Simulation summary

InGaAsN in Pmc2₁ / PET-MAD-S 1.6 (machine-learned potential) / bulk modulus: 95 GPa
Co₃Pd₂ in C2/m / MEAM (force field) / bulk modulus: 279 GPa